Calculated properties

We ran r2SCAN+rVV10 on melt-quenched amorphous Zr₂₁.₃Hf₁₆.₁O₃₈.₂N₂₄.₄ (remark: a learned potential made the glass) and found that its density is 7.486 g/cm^3, its Young's modulus is 153 GPa, its average cation coordination number is 6.04, its mean bond distance is 2.148 Å and its ΔEf is -2.87 eV per atom.
When melt-quenched amorphous ITZO (Zn:In:Sn = 80:10:10) is calculated with r2SCAN+rVV10 (remark: a learned potential made the glass), the density is 5.852 g/cm^3, the Young's modulus is 102 GPa, the average cation coordination number is 4.44, the mean bond distance is 2.016 Å and the ΔEf is -1.60 eV per atom.
When amorphous Si72Al17Sc11 oxynitride with 30% N is calculated with a learned potential, the density is 2.746 g/cm^3, the number density (ρN) is 79.18 atoms/nm³ and the average cation coordination number is 4.203.
When melt-quenched amorphous Hf₂₄.₅Zr₆.₁Al₃.₆Si₁.₈O₅₁.₁N₁₂.₈ is calculated with r2SCAN with HSE06's shift (remark: a learned potential made the glass), the calculated Eg (Tauc) is 4.05 eV and the refractive index (633 nm) is 2.194.
We ran DFT (r2SCAN) on melt-quenched amorphous Hf₂₂.₁Al₁₃.₅O₆₄.₄ (remark: a learned potential made the glass) and found that its static dielectric constant is 16.6.
When melt-quenched amorphous IGTO (In:Sn:Ga = 56:38:6) is calculated with r2SCAN with HSE06's shift (remark: a learned potential made the glass), the refractive index (633 nm) is 2.106.
We ran r2SCAN with HSE06's shift on melt-quenched amorphous germanium-silicon-selenium (23 at.% Ge, 6 at.% Si and 71 at.% Se) (remark: a learned potential made the glass; this method failed a lab check: Tauc gap, between like materials) and found that its calculated Eg (Tauc) is 1.47 eV.
We ran DFT (r2SCAN) on melt-quenched amorphous Zr₃₀.₃Si₃O₆₆.₇ (remark: a learned potential made the glass) and found that its static dielectric constant is 20.6.
When melt-quenched amorphous Ti₂₅Te₈.₃O₆₆.₇ is calculated with DFT (r2SCAN) (remark: a learned potential made the glass), the static dielectric constant is 26.5.
When melt-quenched amorphous germanium-silicon-antimony-tellurium (6 at.% Ge, 36 at.% Si, 6 at.% Sb and 52 at.% Te) is calculated with r2SCAN with HSE06's shift (remark: a learned potential made the glass), the refractive index (1550 nm) is 3.500.
We ran r2SCAN+rVV10 on melt-quenched amorphous Zn₂₈.₆W₇.₁Ga₅.₈O₅₈.₅ (remark: a learned potential made the glass) and found that its density is 5.878 g/cm^3, its Young's modulus is 72.2 GPa, its average cation coordination number is 4.43, its mean bond distance is 1.948 Å and its ΔEf is -1.82 eV per atom.
When melt-quenched amorphous Zr₂₂.₃Ti₁₁O₆₆.₇ is calculated with r2SCAN with HSE06's shift (remark: a learned potential made the glass), the calculated Eg (Tauc) is 4.30 eV and the refractive index (633 nm) is 2.260.
We ran r2SCAN with HSE06's shift on melt-quenched amorphous germanium-selenium-sulfur (44 at.% Ge, 33 at.% Se and 23 at.% S) (remark: a learned potential made the glass) and found that its refractive index (1550 nm) is 2.896.
We ran DFT (r2SCAN) on amorphous Ge20S80 (remark: a learned potential made the glass) and found that its static dielectric constant is 5.47.
When amorphous Sb35Ge26Se39 is calculated with DFT (r2SCAN) (remark: a learned potential made the glass), the static dielectric constant is 23.3.
When melt-quenched amorphous Hf₂₁.₉Zr₆.₉Ta₃.₉O₆₇.₃ is calculated with r2SCAN+rVV10 (remark: a learned potential made the glass), the density is 8.536 g/cm^3, the Young's modulus is 140 GPa, the average cation coordination number is 6.45, the mean bond distance is 2.099 Å and the ΔEf is -3.62 eV per atom.
When melt-quenched amorphous indium-germanium-tellurium (17 at.% In, 22 at.% Ge and 61 at.% Te) is calculated with r2SCAN with HSE06's shift (remark: a learned potential made the glass), the refractive index (1550 nm) is 4.312.
We ran r2SCAN with HSE06's shift on amorphous Ti57La31Al12 oxide (remark: a learned potential made the glass) and found that its calculated Eg (Tauc) is 4.35 eV and its refractive index (633 nm) is 2.171.
We ran DFT (r2SCAN) on melt-quenched amorphous Si₂₄.₄B₁₆.₂O₃₂.₁N₂₇.₃ (remark: a learned potential made the glass) and found that its static dielectric constant is 4.92.
When amorphous iron-niobium-boron (80 at.% Fe, 7 at.% Nb and 13 at.% B) is calculated with DFT (r2SCAN) (remark: a learned potential made the glass), the density is 7.574 g/cm^3, the CN_avg is 12.4, the mean bond distance is 2.552 Å and the ΔEf is 0.0725 eV per atom.
When amorphous Fe81B10C9 is calculated with DFT (r2SCAN) (remark: a learned potential made the glass), the density is 7.365 g/cm^3, the CN_avg is 12.1, the mean bond distance is 2.479 Å and the ΔEf is 0.121 eV per atom.
We ran DFT (r2SCAN) on melt-quenched amorphous Hf₂₄.₅Al₇.₃Zr₂.₈O₆₅.₅ (remark: a learned potential made the glass) and found that its static dielectric constant is 18.2.
We ran DFT (r2SCAN) on melt-quenched amorphous IWO (In:W = 91:9) (remark: a learned potential made the glass) and found that its static dielectric constant is 17.5.
We ran r2SCAN with HSE06's shift on amorphous B64Si31Y5 oxide (remark: a learned potential made the glass) and found that its calculated Eg (Tauc) is 7.28 eV and its refractive index (633 nm) is 1.493.